First-principles data

DFT-r2SCAN gives orthorhombic tantalum monohydride (space group Cccm, No. 66) a volume of 10.2 Å^3/atom.
DFT-HSE06 gives tetragonal La-Au-Ga compound LaAuGa6 (space group P4/mmm, No. 123) a ΔH_f of -0.48 eV per atom.